1. rubidium dodecahydro-closo-dodecaborate [Fm-3, #202]: r2SCAN meta-GGA optical dielectric constant 2.49, vibrational part of the static dielectric constant 1.40, index of refraction 1.58, birefringence magnitude 0.000, below-bandgap Fresnel reflectance 0.050, electronic polarizability 25.3 Å³ per formula unit